When Ca1 Cu1 Ga1 Ni1 in R3m, #160 is calculated with DFT-r2SCAN, the DOS at E_F is 0.47 per eV per atom.
We ran DFT-r2SCAN on Ca5 Pd6 Sn6 in Im-3m, #229 and found that its DOS at E_F is 0.33 per eV per atom.
When Ca3 In3 Ru1 Sn2 in P-62m, #189 is calculated with DFT-r2SCAN, the DOS at E_F is 0.64 per eV per atom.
When Ni1 Ru2 Sc4 Sn1 in R-3m, #166 is calculated with DFT-r2SCAN, the DOS at E_F is 0.40 per eV per atom.